* clean (100) surface of TiN, N atom (in C10H24N3W; bonded to C and W) of the adsorbed product of the step W(NtBu)2(NMe2)2 → W(NtBu)2(NMe2)* + NMe2*, coverage = 0.86/nm2: r2SCAN+rVV10 (remark: the product may have lower forms) bond length N-C 1.44 Å, bond length N-W 1.78 Å, height above the adsorbate-free surface's top heavy atom 3.3 Å
* amorphous InGaZnO4 bearing 6.9 OH groups per square nanometer, N atom (in C8H19N2OW; bonded to C and W, and to Ga of the surface) of the adsorbed product of the step O-W(NtBu)2(NMe2)* + H2O → O-W(NtBu)2(OH)* + HNMe2 (earlier: W(NtBu)2(NMe2)2 binds at O-H and loses NMe2 as HNMe2), coverage = 0.86/nm2: r2SCAN+rVV10 (remark: one small patch, and a learned potential made the glass; the surface is metastable, as it has a lower form; the product may have lower forms) bond length N-C 1.48 Å, bond length N-W 1.90 Å, bond length N-Ga (to the surface) 2.00 Å, height above the adsorbate-free surface's top heavy atom 0.8 Å